Computed values

Q: What does ωB97X-D3(BJ) give for the reactant complex of the gas-phase reaction MoO2Br2 + cyclo[OSiH2OSiH2] → MoO2(OSiH2OSiH2Br)Br (singlet; second reactant: a molecular model of a siloxane ring of two Si; surface modeled: silica)?
A: The Si-Br distance (bond that the reaction forms) is 3.04 Å and the Si-Br Mayer bond order (bond that the reaction forms) is 0.15.

Task: estimate the r2SCAN-D4/SMD//B3LYP-D4 with no outer waters result for the reaction [Ir(NH₃)₅(H₂O)]³⁺ + NH₃ ⇌ [Ir(NH₃)₆]³⁺ + H₂O in aqueous solution (remark: the same calculation in ωB97M-V/SMD missed its lab check; the method's mean absolute error on like measurements is 8.8 log units).
Answer: log10 of the binding constant at 25 °C 11.4

Q: What does RPBE//rev-vdW-DF2 give for the reaction SiH2* → SiH* + H* on Ir(211) (remark: not checked against measurements)?
A: The reaction energy (each species adsorbed separately) is -1.61 eV.

Q: What does PBEsol + non-self-consistent spin-orbit coupling on rescaled r2SCAN geometries give for tetragonal MoSi₂ (molybdenum disilicide) (I4/mmm, #139) (remark: not checked against measurements)?
A: The bulk ballistic conductance per area at 300 K (along [1-10]) is 0.121 ×10¹⁵ S/m².